First-principles data

Task: estimate the r2SCAN result for the B-vacancy pair (B$_{Si}$–Va$_{N}$) in sinoite (disilicon dinitride oxide) (charge 0, atom: O with 1 B at 1.38 Å and 1 Si at 1.65 Å, 1.4 Å from the defect).
Answer: QTAIM atomic charge of O in the ground state -1.63 e and shift in the QTAIM atomic charge of O from its value in the defect-free crystal 0.01 e